Simulation summary

When NH2 adsorbed on Si-terminated IrSi(011) (axes b < a < c) is calculated with rev-vdW-DF2, the shortest interfacial N–Si bond, adsorbate N to surface Si is 1.72 Å and the N–H bond length in the adsorbate is 1.02 Å.
We ran BEEF-vdW on rescaled rev-vdW-DF2 geometries on Cl_Si in NiSi(010) (Ni/Si-terminated, site depth 5.0 Å) (indexed with b < a < c) (remark: the same calculation in rev-vdW-DF2 missed its lab check on pure metals) and found that its ΔE for host + HCl(g) → host with Cl replacing one Si + ½ H2(g) + Si(s) is 3.21 eV.
We ran transition-state theory on optB88-vdW//r²SCAN+rVV10 on the reaction [C2H5S]* + Ru(tmm)(CO)3 → [C2H5S]Ru(tmm)(CO)2* + CO (Ru(tmm)(CO)3 = tricarbonyl(trimethylenemethane)ruthenium) at a full inhibitor layer of ethanethiol (bound by EtSH → C2H5S* + ½ H2; 6.1 per nm²), less one molecule per cell, on Cu(111) (clean surface) (1.48 nm² supercell, gas pressure 10 Pa) (remark: not checked against measurements; from a constrained structure, not a true saddle; with estimated vibrations) and found that its Arrhenius activation energy referenced to the adsorbed state at 250 °C is 1.95 eV, its decadic logarithm of the rate coefficient in s⁻¹ for reaction out of the adsorbed state at 250 °C is -5.7, its common logarithm of the rate coefficient for the reverse process (per second) at 250 °C is 7.5 and its log10 of the reaction probability per surface collision at 250 °C is -17.7.
We ran r²SCAN+rVV10 with PBEsol's Born charges and ε∞ on rutile TiO2 (single-domain (101) layer strained to match WO2 in plane, P1 symmetry, axes labeled as in ideal rutile, cell shape and volume fixed, T = 0 K) (remark: this method missed its lab check; undoped rutile TiO2 comes out much too soft) and found that its smallest principal value of the zero-frequency dielectric tensor is 68.1, its principal static dielectric constant ε2 (ε1 ≤ ε2 ≤ ε3) is 91.9 and its largest principal static dielectric constant is 163.
When an O vacancy with added NH near the interface of amorphous SiO2 on amorphous InGaZnO4 (6.4 Å into the amorphous InGaZnO4 from interface 1) is calculated with TASK (remark: one site in one model; the glass itself may hold the carrier; the passivant doesn't stay bonded at the defect; includes a wider rearrangement of the stack; an unsure charge correction; the same calculation in HSE06 missed its lab check), the (+4/+3) charge transition level above the VBM of amorphous InGaZnO4 is 0.40 eV and the (+3/0) charge transition level above the VBM of amorphous InGaZnO4 is 0.90 eV.
We ran harmonic transition-state theory on r²SCAN+rVV10//rev-vdW-DF2 on Br atom transfer from adsorbed TiBr4 to the Al-terminated Al3Ti(110) surface, leaving TiBr3* (remark: the same calculation in rev-vdW-DF2 missed its lab check on barriers; may include the slab's own magnetism; no saddle was found on the path) and found that its log10 of the fraction of gas-phase collisions with the surface that lead to reaction at 300 °C is 0.0.
When the reaction C2H2(g) → C2H2* (addition to dangling bonds; one C atom bonds to the bare site) at a bare Si atom on 4H-SiC(0001) with all other sites capped by H (adjacent Si-H group, surface supercell of 0.98 nm²) is calculated with ωB97M-V//r²SCAN+rVV10 with a CCSD(T) cluster correction (remark: not checked against measurements), the adsorption energy before reaction (negative if bound) is -0.18 eV and the product energy referenced to the separated reactants is -1.19 eV.
We ran rev-vdW-DF2//r²SCAN+rVV10 on Ru(EtCp)2 adsorbed on bare amorphous InGaZnO4 (adsorbed as the whole molecule, 0.86 per square nanometre) (remark: not checked against measurements; one small patch, and a learned potential made the glass; a bond of the surface opens) and found that its binding energy to the surface (negative if bound) is -1.50 eV.
When the C_Co defect 3.8 Å beneath the Co/Si-terminated (110) surface of CoSi2 is calculated with rev-vdW-DF2, the vertical offset of C above the highest atoms of the clean substrate is -4.13 Å, the C offset from the lattice site is 0.34 Å, the distance from the carbon atom to its nearest silicon neighbor is 2.06 Å, the C Bader charge is -2.10 e and the Δr_max (host atoms) is 0.19 Å.
We ran transition-state theory on HSE06-D3(BJ)//r²SCAN+rVV10 on the reaction HfCl4 → HfCl3* + Cl* on amorphous Ta2O5 with 4.7 OH per nm² (1.27 nm² cell, gas at 10 Pa) (remark: r2SCAN+rVV10 missed its lab check on sticking probabilities; an unconfirmed saddle; one patch of a glass that a learned potential made; the product can fall back, so it assumes a further step that takes 1 s; the slab has a lower form; with estimated vibrations) and found that its log10 of net reaction events per site per second at 150 °C, disregarding competing reactions is -0.9, its log10 of net reaction events per site per second at 250 °C, disregarding competing reactions is -0.9, its log10 of net reaction events per site per second at 350 °C, disregarding competing reactions is -0.9 and its log10 of net reaction events per site per second at 450 °C, disregarding competing reactions is -0.9.
We ran ωB97M-V/C-PCM//B3LYP-D4 on acid hydrolysis of the Ga–P bond in the GaP cluster model Ga(OH)2(H2O)-PH2 by aqueous H3O⁺ (hydrolysis reaction, 4 additional explicit waters, etchant concentration 1 mol/L) (remark: this method missed its lab check; the change with temperature is unreliable; the metal has fewer neighbors than in many solids, so may react far more easily than its film; the metal may hold too few waters; ωB97M-V's barriers on metals are below measured ones) and found that its log10 of the reaction rate per bond in 1/s from the Eyring equation at 80 °C with 1 M etchant is 2.8 and its log10 of the reaction rate per bond in 1/s from the Eyring equation at 160 °C with 1 M etchant is 4.6.
When NbRh in Pmma, #51 (structure optimized with r2SCAN, axes chosen so that a > c > b) is calculated with r²SCAN + spin-orbit coupling + Boltzmann transport with a constant mean free path (remark: the same calculation in r2SCAN missed its lab check), the apparent carrier concentration from the magnitude of the mean Hall coefficient at 295 K is 5.86 ×10²² cm⁻³ and the Hall mobility at 295 K divided by the mean free path in nm is 1.29 cm²/(V s).